crystal, symmetry, theory, K0 [GPa]
Fe2Pd2Ni5, C2/m, PET-OMat-S (machine-learned potential), 175
CoCu4Al5, No. 12, SevenNet-0 (machine-learned potential), 107
Ca4MgCdP2As2, No. 8, PET-MAD-S 1.6 (machine-learned potential), 49
V5Co8, No. 166, DFT (PBEsol), 245
CsInBr3, No. 2, PET-OMAD-S (machine-learned potential), 9
TiNi2Al5, No. 139, PET-OMat-S (machine-learned potential), 124
Fe4Pt5Ni, No. 123, EAM (force field), 213
Hf4Ti2PdSb, Pm, DFT (r2SCAN), 126